DFT-r2SCAN predicts that the titanium silicide Ti5Si3 [P6_3/mcm] (remark: metallic, and in good metals electrons carry most of the heat) has a Wiedemann–Franz estimate of κe at T = 300 K of 16.00 W/(m·K), a mean sound velocity (Debye average) of 5.35 km/s, a fastest elastic wave speed in any crystal direction of 8.29 km/s, a min. single-crystal sound speed (all directions) of 4.59 km/s, an acoustic impedance Z (polycrystal) of 35.3 MRayl and a κ_min (Cahill, 300 K) of 1.25 W/(m·K).